Simulation summary

[r2SCAN] ordered HfS1.5Se0.5, neutral missing S atom (site 1 of 3) in a sheet, supercell size: 36 atoms: work function = 4.76 eV
[RPBE] YTaC2 (R-3m), (11-20) surface, 6.5 Å film: work function = 2.83 eV
[PBEsol] Ge2 Mo1 Si2 Ta1 (C2/m), (100)-oriented surface, 8.1-Å-thick slab: work function = 4.24 eV
[r2SCAN] TaW2 (Fmmm), (001) surface, 6.8 Å film: work function = 4.96 eV
[PBEsol] HfTiGe2 (P21/m), (010) surface, 9.5 Å film: work function = 3.77 eV
[PBE] half-Heusler TiNiSi, (110)-oriented surface, 5.9-Å-thick slab: work function = 4.18 eV
[PBE] Al1 Co2 Ni1 (I4/mmm), (100)-oriented surface, 3.5-Å-thick slab: work function = 4.45 eV
[PBEsol] Ca1 Pd2 Si2 (I4/mmm), (100)-oriented surface, 6.2-Å-thick slab: work function = 4.01 eV